Simulation summary

* AlH(CH3)2···Cl pre-reaction complex for gas-phase abstraction leading to Al(CH3)2 + HCl, doublet: ωB97M-V//ωB97X-D3(BJ) (remark: not checked against measurements) enthalpy at 298 K with respect to the infinitely separated reactants -191.2 kJ/mol
* exit-channel complex of the gas-phase MoBr4 + Si2H6 → Mo(SiH3)Br3 + SiH3Br silylation, triplet: ωB97M-V//ωB97X-D3(BJ) (remark: not checked against measurements) enthalpy at 298 K with respect to the infinitely separated reactants -26.5 kJ/mol
* reactant complex of the gas-phase reaction Zr(N(CH3)2)4 + SiH3OH → Zr(N(CH3)2)3(OSiH3) + HN(CH3)2, singlet; second reactant: a molecular model of a lone silanol, in its smallest model; surface modeled: silica: ωB97M-V//ωB97X-D3(BJ) (remark: not checked against measurements) enthalpy at 298 K with respect to the infinitely separated reactants -69.6 kJ/mol
* product complex of the gas-phase abstraction Ni(acac)2 + OH → Ni(CH3C(O)CHC(CH2)O)(acac) + H2O, quartet; acac: acetylacetonate: PBE0-D3(BJ)//ωB97X-D3(BJ) (remark: not checked against measurements; a ground state's spin is unsure) enthalpy at 298 K with respect to the infinitely separated reactants -142.3 kJ/mol